SevenNet-l3i5 (machine-learned potential) run on C2GeSi3 (Cm), under biaxial strain of +0.75% in the (001) plane finished: E_strain = 0.739 meV/atom, average in-plane stress (σ_xx + σ_yy)/2 (tensile > 0) = 1.117 GPa
DFT-PBEsol run on AlIn2Sb3 (Imm2), under uniaxial strain of -2% in the [100] direction (remark: doubtful) finished: E_strain = 5.047 meV/atom
DFT (r2SCAN) run on PdSn3 (Cmce), under biaxial strain of +2% in the (100) plane (remark: doubtful) finished: E_strain = 8.314 meV/atom
PET-OMat-S (machine-learned potential) run on AgCs4Li3Te8Ti2 (C2), under biaxial strain of +2% in the (001) plane finished: E_strain = 2.474 meV/atom, average in-plane stress (σ_xx + σ_yy)/2 (tensile > 0) = 0.524 GPa
EAM (force field) run on AlMo4Ti (C2/m), +1.5% strain along [001], no Poisson relaxation finished: E_strain = 3.232 meV/atom, uniaxial stress (tension positive) = 4.209 GPa
SevenNet-0 (machine-learned potential) run on Y6ScInN8 (C2/m), -1% biaxial strain in the (001) plane finished: E_strain = 2.660 meV/atom, average in-plane stress (σ_xx + σ_yy)/2 (tensile > 0) = -3.018 GPa
DFT (LDA) run on 2H-AsIn, under biaxial strain of -0.8% in the (10-10) plane finished: E_strain = 1.220 meV/atom, average in-plane stress (σ_xx + σ_yy)/2 (tensile > 0) = -0.885 GPa
SevenNet-l3i5 (machine-learned potential) run on D8m Si3W5, under biaxial strain of +0.8% in the (110) plane finished: E_strain = 2.227 meV/atom, average in-plane stress (σ_xx + σ_yy)/2 (tensile > 0) = 3.027 GPa
SevenNet-0 (machine-learned potential) run on P3SSc4 (Cmmm), biaxially strained by +1.6% in the (100) plane, cell otherwise fixed finished: E_strain = 5.873 meV/atom, average in-plane stress (σ_xx + σ_yy)/2 (tensile > 0) = 3.053 GPa
DFT-PBEsol run on Al4LaOs (Pmma), biaxially strained by +2.4% in the (010) plane, cell otherwise fixed (remark: doubtful) finished: E_strain = 13.66 meV/atom
DFT (r2SCAN) run on MoSnV2 (Ama2), under biaxial strain of -0.75% in the (010) plane finished: E_strain = 1.774 meV/atom, average in-plane stress (σ_xx + σ_yy)/2 (tensile > 0) = -2.330 GPa
rSCAN run on AgF2H (R-3m), under biaxial strain of +2% in the (0001) plane finished: E_strain = 0.385 meV/atom, average in-plane stress (σ_xx + σ_yy)/2 (tensile > 0) = 0.349 GPa
PET-OMAD-S (machine-learned potential) run on LiSc2BiO6 (R3), -0.75% biaxial strain in the (0001) plane finished: E_strain = 0.990 meV/atom, average in-plane stress (σ_xx + σ_yy)/2 (tensile > 0) = -1.844 GPa
DFT (r2SCAN) run on N2NbTi (P4/mmm), under biaxial strain of -0.8% in the (001) plane (remark: doubtful) finished: E_strain = 2.966 meV/atom
rigid-ion Morse (force field) run on tetragonal BaO3Ti, under uniaxial strain of -2.4% in the [110] direction (remark: doubtful) finished: E_strain = 5.684 meV/atom, uniaxial stress (tension positive) = -6.027 GPa
DFT-PBEsol run on CuMg2O6Rh (R3), under uniaxial strain of +1% in the [11-20] direction finished: E_strain = 0.514 meV/atom, uniaxial stress (tension positive) = 1.787 GPa
PET-OMAD-S (machine-learned potential) run on Cu2InGa4 (C2/m), +1.5% biaxial strain in the (100) plane finished: E_strain = 1.812 meV/atom, average in-plane stress (σ_xx + σ_yy)/2 (tensile > 0) = 1.019 GPa
PET-OMAD-S (machine-learned potential) run on rock-salt OSr, under biaxial strain of +3% in the (110) plane finished: E_strain = 16.28 meV/atom, average in-plane stress (σ_xx + σ_yy)/2 (tensile > 0) = 5.082 GPa
r²SCAN+D3(BJ) run on Te5Zr (Cmcm), under uniaxial strain of -1.5% in the [001] direction finished: E_strain = 1.654 meV/atom, uniaxial stress (tension positive) = -1.029 GPa
PET-OMat-S (machine-learned potential) run on Co3Cu (P-6m2), under biaxial strain of -1.6% in the (0001) plane finished: E_strain = 7.208 meV/atom, average in-plane stress (σ_xx + σ_yy)/2 (tensile > 0) = -6.670 GPa
DFT (r2SCAN) run on FeMn5Ni8Pt2 (P-1), under biaxial strain of -2% in the (001) plane (remark: doubtful) finished: E_strain = 10.55 meV/atom, average in-plane stress (σ_xx + σ_yy)/2 (tensile > 0) = -7.029 GPa
hybrid DFT (HSE06) run on Mn4N (Pm-3m), under uniaxial strain of -1.6% in the [111] direction (remark: doubtful) finished: E_strain = 2.069 meV/atom, uniaxial stress (tension positive) = -2.550 GPa
DFT (r2SCAN) run on Cu4Ge4Y3 (Immm), under uniaxial strain of +1.5% in the [001] direction finished: E_strain = 2.341 meV/atom, uniaxial stress (tension positive) = 2.764 GPa
DFT-PBEsol run on La2Au2CuPt3 (Cm), +1.2% biaxial strain in the (001) plane finished: E_strain = 2.299 meV/atom, average in-plane stress (σ_xx + σ_yy)/2 (tensile > 0) = 1.635 GPa